Within r2SCAN+rVV10//rev-vdW-DF2, the cyclo-CCCH2CH2CCHCH2CH adsorption structure on Ru(0001) (remark: the same calculation in rev-vdW-DF2 missed its lab check) is found to have a formation energy referenced to gas-phase CH4 and H2 of 7.70 eV.

Within rev-vdW-DF2, adsorbed SiHCl on Rh(211) (remark: this method missed its lab check; some starts fell apart, so it may be short-lived) is found to have a ΔEf (vs. SiH4(g), HCl(g), H2(g)) of -2.99 eV.

Cu(CH3) adsorbed on Al-terminated θ-CuAl2(001) was studied in optB88-vdW//rev-vdW-DF2 (remark: the same calculation in rev-vdW-DF2 missed its lab check), where its ΔEf (vs. Cu(s), CH4(g), H2(g)) equals 0.70 eV.

Within RPBE//rev-vdW-DF2, MoOCp adsorbed on Mo(111) (remark: the same calculation in rev-vdW-DF2 missed its lab check) is found to have a formation energy referenced to solid Mo and gas-phase CH4, H2O and H2 of 4.28 eV.

adsorbed CH2CH(CH2)O on Ir(211) was studied in RPBE//rev-vdW-DF2 (remark: the same calculation in rev-vdW-DF2 missed its lab check), where its ΔEf (vs. CH4(g), H2O(g), H2(g)) equals 3.51 eV.

hydrogen–vacancy complex (one H in V_O) in low-density amorphous InGaZnO4 with ρ = 5.24 g/cm³ (average over sites, Fermi energy at the conduction band bottom, with respect to ½O2 and ½H2) was studied in DD-PBE0 (remark: a learned potential made the glass; not checked against measurements), where its formation energy in charge state +1 equals 3.85 eV.

Cp adsorbed on Ni/Si-terminated NiSi(010) (axes b < a < c) was studied in rev-vdW-DF2 (remark: this method missed its lab check), where its formation energy referenced to gas-phase CH4 and H2 equals 4.19 eV.

Within optB88-vdW//rev-vdW-DF2, adsorbed CH3C(O)CHC(CH2)O on Pt(111) (remark: the same calculation in rev-vdW-DF2 missed its lab check) is found to have a ΔEf (vs. CH4(g), H2O(g), H2(g)) of 4.93 eV.

N on O's site in amorphous In-Ga-Zn oxide (In:Ga:Zn = 1:2:1) (at an O site originally bonded to Zn at 1.93 Å, Zn at 1.94 Å, Zn at 2.01 Å, Ga at 2.02 Å, Fermi level at the conduction band minimum, against ½N2 and ½O2) was studied in r2SCAN (remark: a learned potential made the glass; not checked against measurements, and a related check on crystals missed; one site in one model), where its formation energy in charge state +1 equals 5.70 eV and its formation energy in charge state -1 equals 4.42 eV.

SiH3SiH2(ads) on TiSi2(111) (C54 phase, Si-terminated, precovered with N(CH3)2 at 3.7 × 10¹⁴ cm⁻²) (cell cross-section 1.36 nm^2) was studied in optB88-vdW//rev-vdW-DF2 (remark: the same calculation in rev-vdW-DF2 missed its lab check on clean surfaces), where its formation energy referenced to gas-phase SiH4 and H2 equals -0.15 eV and its shift in adsorption energy vs. the clean surface (positive if weaker) equals 0.33 eV.

Within optB86b-vdW on r2SCAN geometries, a neutral Mo vacancy in Mo2C (Pbcn) (rich limits set by the pure elements or spontaneous vacancies, ignoring other compounds) (remark: not checked against measurements) is found to have an E_f (Mo-rich) of 2.77 eV and an E_f (C-rich) of 2.49 eV.

RuCl* on mixed Ru/Si-terminated RuSi(110) (CsCl structure) was studied in rev-vdW-DF2 (remark: this method missed its lab check), where its ΔEf (vs. Ru(s), HCl(g), H2(g)) equals 0.28 eV.